Simulation summary

With hybrid DFT (HSE06), we obtain for hexagonal BrCaHS (11-20) in P63mc (film 8.7 angstroms in thickness) an E_vac − E_VBM of 7.21 eV.
Calculations on neutral interstitial He (He_i) in orthorhombic SSe2Y2 in Cmcm (relative to the pure elements, supercell of 30 atoms) with DFT (LDA) (remark: doubtful: it includes the strain energy of another functional's geometry) yield a ΔEf of 0.66 eV.